- Nb₃VRu₄ (No. 123): r²SCAN mean Bader basin volume V_Bader of Nb 13.5 Å³, mean Bader basin volume V_Bader of V 9.1 Å³, mean Bader basin volume V_Bader of Ru 18.0 Å³
- La₃RuAg (No. 2): r²SCAN mean Bader basin volume V_Bader of La 27.7 Å³, mean Bader basin volume V_Bader of Ru 28.3 Å³, mean Bader basin volume V_Bader of Ag 34.8 Å³
- V₂MoIn (No. 123): r²SCAN mean Bader basin volume V_Bader of V 12.1 Å³, mean Bader basin volume V_Bader of Mo 18.4 Å³, mean Bader basin volume V_Bader of In 21.3 Å³
- K₄Be₃O₅ (No. 15): r²SCAN mean Bader basin volume V_Bader of K 19.3 Å³, mean Bader basin volume V_Bader of Be 1.6 Å³, mean Bader basin volume V_Bader of O 18.7 Å³
- Y4C2Bi (Cmcm): r²SCAN mean Bader basin volume V_Bader of Y 16.8 Å³, mean Bader basin volume V_Bader of C 22.5 Å³, mean Bader basin volume V_Bader of Bi 41.4 Å³
- SrCaAg (No. 107): r²SCAN mean Bader basin volume V_Bader of Sr 26.8 Å³, mean Bader basin volume V_Bader of Ca 29.5 Å³, mean Bader basin volume V_Bader of Ag 46.0 Å³
- Y₂SnSi (No. 11): r²SCAN mean Bader basin volume V_Bader of Y 17.5 Å³, mean Bader basin volume V_Bader of Sn 34.0 Å³, mean Bader basin volume V_Bader of Si 29.8 Å³
- Sm₂SiO₄Te (No. 57): r²SCAN mean Bader basin volume V_Bader of Sm 15.9 Å³, mean Bader basin volume V_Bader of Si 2.8 Å³, mean Bader basin volume V_Bader of O 13.4 Å³, mean Bader basin volume V_Bader of Te 35.6 Å³
- Mo₅Sb₄ (No. 87): r²SCAN mean Bader basin volume V_Bader of Mo 16.4 Å³, mean Bader basin volume V_Bader of Sb 24.0 Å³
- YCuTe₂ (No. 10): r²SCAN+rVV10 mean Bader basin volume V_Bader of Y 16.2 Å³, mean Bader basin volume V_Bader of Cu 15.8 Å³, mean Bader basin volume V_Bader of Te 39.0 Å³
- U2PuN3 (Immm): r²SCAN mean Bader basin volume V_Bader of U 17.8 Å³, mean Bader basin volume V_Bader of Pu 18.0 Å³, mean Bader basin volume V_Bader of N 11.9 Å³
- NiCr₃S₆ (No. 148): r²SCAN mean Bader basin volume V_Bader of Ni 10.1 Å³, mean Bader basin volume V_Bader of Cr 9.3 Å³, mean Bader basin volume V_Bader of S 21.7 Å³
- SrB₄Se₇ (No. 31): r²SCAN mean Bader basin volume V_Bader of Sr 20.4 Å³, mean Bader basin volume V_Bader of B 6.9 Å³, mean Bader basin volume V_Bader of Se 26.3 Å³
- SrMgAg (No. 62): r²SCAN mean Bader basin volume V_Bader of Sr 22.2 Å³, mean Bader basin volume V_Bader of Mg 14.2 Å³, mean Bader basin volume V_Bader of Ag 47.1 Å³
- Y₃Co₂Si₇ (No. 38): r²SCAN mean Bader basin volume V_Bader of Y 14.4 Å³, mean Bader basin volume V_Bader of Co 14.9 Å³, mean Bader basin volume V_Bader of Si 17.9 Å³
- RbNaBiF₆ (No. 163): r²SCAN mean Bader basin volume V_Bader of Rb 28.0 Å³, mean Bader basin volume V_Bader of Na 8.3 Å³, mean Bader basin volume V_Bader of Bi 15.0 Å³, mean Bader basin volume V_Bader of F 18.8 Å³